DFT results

According to DFT-r2SCAN, Pd₉Cu₇ intermetallic in Pm-3m, no. 221 has an atomic volume of 13 Å³ per atom.
At the DFT-r2SCAN level, V2MnCoB4 in Pmm2 shows a bulk modulus of 250 GPa.
According to r²SCAN+U, Li₄Fe₂Zr₂O₉ (lithium iron zirconium oxide) in Pmma, no. 51 has a largest atom-resolved magnetic moment of 3.95 μB, a saturation magnetic polarisation Js of 0.00 T and an energy of the lowest non-ferromagnetic order relative to the ferromagnetic state of -178 meV per magnetic atom.
At the DFT-PBE level, Sc₂O₂S in P6₃/mmc, no. 194 shows a net magnetic moment μ of 0.0 μB/atom.
According to r²SCAN+U, Sr₂Ni₃Te₂O₁₂ in C2, no. 5 has a formation energy from the elements of -1.7 eV per atom.
According to DFT-HSE06, BeAl₂Te₄ (beryllium aluminum telluride) in I-4, no. 82 has a calculated Eg^dir of 2.46 eV.
According to DFT-HSE06, PdSeS in P2₁, no. 4 has a calculated Eg of 1.2 eV. When PdSeS (PdS2 type) is measured, the band gap is 0.65 eV.
According to r²SCAN+rVV10, CsCu4Sb2 in R-3m has a net magnetic moment μ of 0.0 μB/atom.
At the DFT-PBE level, MoS₂Cl₃ in Immm, no. 71 shows a net magnetic moment μ of 0.0 μB/atom.
At the DFT-r2SCAN level, W₂Be₃Si (tungsten beryllium silicide) in P6₃/mmc, no. 194 shows a formation energy from the elements of -0.3 eV per atom.
According to r²SCAN+rVV10, Tl₂PdI₂Cl₄ in I4/mmm, no. 139 has an atomic volume of 29 Å³ per atom.
At the r²SCAN+rVV10 level, Cs₄CrSiP₄ in P2/m, no. 10 shows an atomic volume of 32 Å³ per atom.